First-principles data

With hybrid DFT (HSE06), we obtain for trigonal Bi2Ge2Te5 a computed energy band gap of 0.98 eV. With DFT (r2SCAN), we obtain for zinc-blende CdS (F-43m) a G of 17 GPa and an E-modulus of 47 GPa. When CdS (P63mc) is measured, the shear modulus is 15 GPa and the Young's modulus is 45 GPa.